Formula & Symmetry & System & Method & Remark & Result \\
\hline
cubic diamond (carbon) & - & pair made of S at a substitutional site and Al at a substitutional site, charge 0, spin 1/2, about Cs symmetry, nucleus: C with 4 C at 1.53 to 1.55 Å, 3.02 Å from the atom with the most spin, mean of 2 alike & r2SCAN on HSE06 geometries & in a test radical the isotropic part was over 25% off the all-electron value & isotropic ¹³C hyperfine coupling constant 15.6 MHz; anisotropic ¹³C HFC A_aniso (A∥ = A_iso + 2A_aniso) 0.66 MHz \\
4H-SiC & P63mc & B on Si's site next to Mg on Si's site, 4H polytype, charge -2, spin 1/2, on the quasi-cubic site of Si and the quasi-cubic site of Si, about C1 symmetry, nucleus: C with 1 B at 1.67 Å, 2 Si at 1.87 to 1.88 Å and 1 Mg at 2.20 Å, with the most spin & DD-PBE0 on HSE06 geometries & - & isotropic ¹³C hyperfine coupling constant 50.2 MHz; anisotropic ¹³C HFC A_aniso (A∥ = A_iso + 2A_aniso) 52.1 MHz; Voronoi spin population of the atom 0.550 electrons \\
ferroelectric orthorhombic hafnium oxide & - & pair made of an O vacancy defect and C incorporated on the O sublattice, charge +3, spin 1/2, on the O site with 3 Hf at a mean 2.10 Å and the O site with 4 Hf at a mean 2.18 Å, about C1 symmetry, nucleus: C with 1 O at 1.40 Å and 3 Hf at 2.20 to 2.50 Å, part of the defect and with the most spin & DD-PBE0 on HSE06 geometries & the electron may be partly the host's own & isotropic ¹³C hyperfine coupling constant 57.1 MHz; anisotropic ¹³C HFC A_aniso (A∥ = A_iso + 2A_aniso) 61.5 MHz; Voronoi spin population of the atom 0.651 electrons \\
β-silicon nitride & - & pair made of Ge incorporated on the Si sublattice and C incorporated on the Si sublattice, charge -1, spin 1/2, about C1 symmetry, nucleus: C with 3 N at 1.43 to 1.45 Å, part of the defect and with the most spin & PBEsol on HSE06 geometries & - & isotropic ¹³C hyperfine coupling constant 106 MHz; anisotropic ¹³C HFC A_aniso (A∥ = A_iso + 2A_aniso) 63.7 MHz; Voronoi spin population of the atom 0.521 electrons \\
c-boron nitride & - & pair made of C incorporated on the N sublattice and C incorporated on the N sublattice, charge -1, spin 1/2, about C2v symmetry, nucleus: C with 4 B at 1.56 to 1.62 Å, part of the defect and with the most spin, mean of 2 alike & PBEsol on HSE06 geometries & - & isotropic ¹³C hyperfine coupling constant 24.8 MHz; anisotropic ¹³C HFC A_aniso (A∥ = A_iso + 2A_aniso) 26.7 MHz; Voronoi spin population of the atom 0.221 electrons \\